Simulation summary

pristine gold (111) substrate, Cl atom (bonded to 3 Au of the surface) of the adsorbed product of the step SiH2Cl2 → SiH2Cl* + Cl*, coverage 0.86 per nm²
functional: r2SCAN+rVV10
remark: the real surface's full reconstruction is left out; the product may have lower forms
shortest Cl–Au_surf bond distance: 2.63 Å
length of the longest bond from chlorine to surface gold: 2.64 Å
z − z(top heavy atom of the adsorbate-free surface): 1.9 Å